Simulation summary

When the (001) surface of rock-salt HfC (Fm-3m) (11.6 Å film) is calculated with RPBE, the density of states N(E) averaged over approximately EF ± 0.2 eV is 0.136 states/eV per atom.